At the PBE+D3(BJ) level, a neutral Se vacancy in Mo2S3Se (P-3m1) (36-atom cell) shows a mean outward shift of the defect site's first shell of neighbours of -0.034 Å and a largest shift of a host atom of 0.036 Å.
At the SevenNet-0 (machine-learned potential) level, N substituting for C (site 4 of 5) in SiC (P3m1) (1 in 20) shows a substitution energy of -1.51 eV.
According to HSE06, Al1 In2 N6 Sc3 (Cm) has a calculated band gap of 2.52 eV.
At the r²SCAN level, neutral V_S in antifluorite Li2S (Fm-3m) (48-atom cell) shows a mean outward shift of the defect site's first shell of neighbours of 0.006 Å and a largest shift of a host atom of 0.006 Å.
At the r²SCAN level, Au2 Cu3 Pd1 Sn6 (R3) shows a volume of 20.4 Å³/atom.
At the LDA level, the (100) surface of CuBiOTe (P4/nmm) (4.0 Å film) (remark: doubtful: it includes the strain energy of another functional's geometry) shows a surface energy of 0.63 J/m2.
At the LDA level, a (0001)-oriented slab of Cd1 O3 Sn1 (about 15 Å thick (on the ordered crystal's own axes)) shows a lattice constant a of 5.438 Å, a mean distance to the nearest neighbour of 2.070 Å and a height between the outermost atoms of 12.85 Å.
According to HSE06@PBE, Al1 Ga3 P4 (P-4m2) has a calculated widest gap near the Fermi level of 2.274 eV and a calculated gap between filled and empty levels of 2.274 eV.
According to LDA, a sheet of MoSeTe (P-3m1) (1 layer) has a calculated smallest direct gap of 1.297 eV.
At the PET-OMat-S+D3(BJ) (machine-learned potential) level, Ag3 Cl4 Li1 (C2/m) (remark: without LO-TO splitting) shows a highest zone-center phonon frequency of 234 cm-1.
According to PBE+D3(BJ), the (11-20) face of C1 Ga2 O1 (P3m1) (8.3 Å film) (remark: doubtful) has a work function of 4.91 eV.
According to PBEsol, F_O in monteponite (CdO) (1 in 16) has a lattice constant a of 4.707 Å, a mean distance from the doped site to its 6 nearest neighbours of 2.432 Å and a change in volume per atom of 1.280 %.
According to r²SCAN+rVV10, neutral Al_i in Ag1 Al1 Cd2 Te4 (Pmm2) (32-atom cell, from the pure elements) (remark: doubtful: it includes the strain energy of another functional's geometry) has a formation energy of 1.80 eV.
At the r²SCAN level, the (11-20) face of Cd2 Mg1 Se1 Te2 (P3m1) (6.7 Å film) shows a mean distance to the nearest neighbour of 2.673 Å, a distance between the film's outermost nuclei of 5.083 Å and a shortest distance between two atoms of 2.516 Å.
According to PET-MAD-S 1.6 (machine-learned potential), Nb4 P4 S3 Se1 (C2) has a bulk modulus of 131 GPa.
At the GFN1-xTB (tight binding) level, As1 Ga2 In2 P3 (Cm) shows a volume of 24.2 Å³/atom.
At the rSCAN level, the (010) face of As1 In3 Sb2 (Imm2) (13.5 Å film) shows an electron affinity of 4.22 eV.
According to LDA, a (0001) film of VSi2 (about 10 Å thick, with Ta for the outermost V) (remark: doubtful) has a work function of 4.17 eV.
At the PET-OMAD-S (machine-learned potential) level, the (11-20) face of wurtzite CdTe (4.7 Å film) shows a surface energy of 0.22 J/m2.
According to WC, B3 Ga1 P2 Sb2 (Cmm2) has a formation energy of 0.18 eV/atom.
At the r²SCAN level, Zr_Sc in Al2 Ga1 N4 Sc1 (Pm) (under +3% of biaxial strain in the (010) plane ({11-20} on the underlying hexagonal axes), 1 in 4) shows a net spin moment of the cell of 1 μB and a largest spin moment on one atom of 0.176 μB.
According to HSE06@PBE, Se_S in 2H-SnS2 (P-3m1) (1 in 18) has a calculated widest gap near the Fermi level of 2.083 eV and a calculated gap between filled and empty levels of 2.083 eV. In experiments on undoped SnS2 (P-3m1), the band gap is 2.31 eV.
At the LDA level, Na4 O8 S1 Se1 (F222) shows a density of 3.126 g/cm³, a mean distance to the nearest neighbour of 1.772 Å, a lattice constant a of 5.894 Å, a lattice constant b of 9.740 Å, a lattice constant c of 12.25 Å and a mean distance from S to its 4 nearest neighbours of 1.487 Å.
According to revPBE, Ga_Si (site 2 of 4) in O2 Si1 (P1) (1 in 8) (remark: doubtful: it includes the strain energy of another functional's geometry) has a substitution energy of 5.62 eV.